Task: estimate the PBE0-D3(BJ)//ωB97X-D3(BJ) result for the gas-phase dissociative ionization e⁻ + Zr(SiH3)(OMe)3 → Zr(SiH3)(OMe)2⁺ + OCH3 + 2 e⁻ (remark: not checked against measurements).
Answer: Eth (thermochemical, 0 K) 11.03 eV